| formula | space group | method | remark | E_mix (ref. MgCdSe₂ and MgCdS₂, both Pc) [meV per atom] |
|---|---|---|---|---|
| ordered Mg₀.₅Cd₀.₅Se₀.₇₅S₀.₂₅ | P1, triclinic | PBEsol+D3(BJ) | doubtful: it includes the strain energy of another functional's geometry | -9.071 |